BaAs3 in P21/c / r2SCAN+rVV10 / mean Bader charge (Ba) 1.40 e / mean Bader charge (As) -0.47 e